ScZrSnN [P-6m2, No. 187], cell parameters taken from ScTiSnN by r²SCAN -> average nearest-neighbour interatomic distance 2.384 Å, average Zr-site bond length (3 nearest neighbors) 2.263 Å
Hf2Cr2AlC3 [P6_3/mmc, No. 194] by r²SCAN (remark: doubtful: it includes the strain energy of another functional's geometry) -> enthalpy of formation -0.57 eV per atom
InGaMgS4 [R3m, No. 160] by r²SCAN -> m_e* 0.22 m0
Co5Cu2Ag7 [P4/mmm] by BEEF-vdW -> DOS near E_F (about ±0.4 eV) 0.928 states/eV per atom, spin polarization near the Fermi level -71.17 %, largest single-site spin moment (m_max) 1.768 μ_B
NiVO4 [P2/c, No. 13] by r²SCAN -> DOS near E_F (about ±0.4 eV) 0.303 states/eV per atom, spin polarization near the Fermi level 79.77 %, largest single-site spin moment (m_max) 0.931 μ_B
cubic nitrogen dioxide by rev-vdW-DF2 -> calculated energy gap 2.69 eV
LuTaSe4 [P2/c, No. 13], 1 GPa by GGA-PBEsol -> calculated energy gap 0.36 eV
La2FeScSe6 [Fm-3m, No. 225], 1 GPa by GGA-PBEsol -> net magnetic moment μ 0.09 Bohr magnetons per atom